crystal & symmetry & method & mean atomic volume [Å3/atom] \\
\hline
Ag7Cd & Fmmm & GGA-PBEsol & 17.0 \\